First-principles data

Formula & System & Theory & Remark & Nitrogen incorporation energy with uptake of NH$_{3}$ and release of H$_{2}$O [eV per N] & Δ(E$_{vac}$,near − E$_{vac}$,far) on doping (faces near to and far from the dopants) [eV] \\
\hline
free-standing ($\bar{1}$11) slab of monoclinic (P21/c) ZrO$_{2}$ with 6 cation layers & bare, doped with 2 N for O and 1 O vacancy per 44 Å² cell, dopants in the outermost cation layer & r2SCAN on r2SCAN+rVV10 geometries & not checked against measurements & 2.674 & -0.90 \\